{"compound": "α-MoO₃", "space_group": "Pnma", "system": "Al at an interstitial site", "method": "r2SCAN+rVV10", "remark": "this charge state isn't settled", "Bader charge of the Al atom (defect charge +3) [e]": 2.60, "Bader charge of the Al atom (defect charge +1) [e]": 2.58}